DFT results

When Mo(CH3C(CH2)(CH3)N)((CH3)3CN)(N(CH3)2)2 adsorbed on Si-terminated tetragonal MoSi2(112) is calculated with r²SCAN+rVV10//rev-vdW-DF2 (remark: the same calculation in rev-vdW-DF2 missed its lab check), the E_f (vs. Mo(s), CH4(g), NH3(g), H2(g)) is 8.54 eV.

We ran r²SCAN+rVV10//rev-vdW-DF2 on Rh(cod)Cp adsorbed on Rh(111) precovered with 5.7 NH per nm² (1.57 nm² cell, cod: 1,5-cyclooctadiene) (remark: the same calculation in rev-vdW-DF2 missed its lab check on clean surfaces; the slab's lower magnetic state isn't used) and found that its formation energy (against Rh(cod)Cp(g)) is -1.28 eV.

We ran RPBE//rev-vdW-DF2 on CH3C(C)CHC(C)CH3 on O-precovered Ru(0001) (3.9 O/nm²) (1.02 nm² cell) (remark: the same calculation in rev-vdW-DF2 missed its lab check on clean surfaces) and found that its formation energy (reference species: CH4(g), H2(g)) is 8.00 eV and its change in adsorption energy relative to the clean surface (positive = weaker binding) is 0.86 eV.

We ran HSE06 (relaxed in HSE06) on interstitial F in amorphous In-Zn oxide (In:Zn = 2:1) (at a site where it rests at charge -1 as a fluoride ion, with F bonded to In at 2.08 Å, In at 2.12 Å, Fermi level at the conduction band minimum, against ½F2) (remark: a learned potential made the glass; not checked against measurements; one site in one model) and found that its energy of formation for charge state -1 is -3.19 eV.

We ran DD-PBE0 on interstitial O in amorphous InGaZnO4 of low density (5.24 g/cm³) (at a site where it rests at charge 0 as a peroxide ion, with O bonded to Ga at 1.93 Å, In at 2.14 Å, and O bonded to In at 2.24 Å, Zn at 2.31 Å, In at 2.31 Å, Fermi level at the conduction band minimum, against ½O2) (remark: a learned potential made the glass; not checked against measurements, and a related check on crystals missed; one site in one model) and found that its energy of formation for charge state 0 is 0.98 eV and its energy of formation for charge state -2 is -1.54 eV.

When CH3CH(CH3)NC(CH3)(O)NC(CH3)CH3_ads on cobalt (0001) is calculated with RPBE//rev-vdW-DF2 (remark: the same calculation in rev-vdW-DF2 missed its lab check), the E_form using CH4, NH3, H2O and H2 gases as references is 10.79 eV.

When the nitrogen-on-oxygen substitutional defect in amorphous indium-gallium-zinc oxide (In:Ga:Zn molar ratio of 4:1:1) (at an O site originally bonded to Ga at 2.07 Å, In at 2.18 Å, In at 2.19 Å, In at 2.20 Å, Fermi level at the conduction band minimum, against ½N2 and ½O2) is calculated with DD-PBE0 (remark: a learned potential made the glass; not checked against measurements, and a related check on crystals missed; one site in one model), the energy of formation for charge state +1 is 5.88 eV and the energy of formation for charge state -1 is 4.30 eV.

When Cl on O's site in amorphous In-Ga-Zn oxide (In:Ga:Zn = 1:2:1) (at an O site originally bonded to Ga at 1.84 Å, Zn at 1.88 Å, Ga at 1.88 Å, Fermi level at the conduction band minimum, against ½Cl2 and ½O2) is calculated with HISS (remark: a learned potential made the glass; not checked against measurements; one site in one model; may include the glass's own relaxation), the energy of formation for charge state +1 is 2.69 eV.